Calculated properties

| Formula | Symmetry | System | Functional | Density of states within about 0.2 eV of the Fermi energy [states/eV per atom] | Strain energy [meV/atom] | Axial stress under uniaxial loading (tensile positive) [GPa] |
|---|---|---|---|---|---|---|
| hexagonal LaAgZn | P-6m2 | +2% uniaxial strain along [11-20], other dimensions held | GGA-PBE | 0.770 | 2.480 | 1.926 |